Computed values

crystal; space group; functional; result
Ca3PtZn2; Pnma, no. 62; r2SCAN; "average partial charge on calcium by Bader partitioning 1.32 e; average partial charge on platinum by Bader partitioning -1.89 e; average partial charge on zinc by Bader partitioning -1.04 e"
Fe3Al2; Fdd2; r2SCAN; "average partial charge on iron by Bader partitioning -0.82 e; average partial charge on aluminum by Bader partitioning 1.23 e"
As4GeSiZn2; I-4, no. 82; r2SCAN; "average partial charge on zinc by Bader partitioning 0.58 e; average partial charge on germanium by Bader partitioning 0.53 e; average partial charge on silicon by Bader partitioning 1.30 e; average partial charge on arsenic by Bader partitioning -0.75 e"
FSeY; R-3m, no. 166; r2SCAN; "average partial charge on yttrium by Bader partitioning 2.14 e; average partial charge on selenium by Bader partitioning -1.32 e; average partial charge on fluorine by Bader partitioning -0.83 e"